Calculated properties

Compound	Symmetry	System	Functional	Remark	ν_harm [cm-1]
HfZrO4	Pc, No. 7	C at the O position paired with C at the O position, polar orthorhombic phase, Hf and Zr in alternate (001) planes, charge -2, at a 4-fold site of O and a 3-fold site of O, C1 symmetry, local vibrational mode: the 2nd highest of 2, an asymmetric Hf-C-Zr stretch	PBEsol at r2SCAN's lattice	its lab check passed, but had no case like this; may lie within the host's longitudinal optical band	776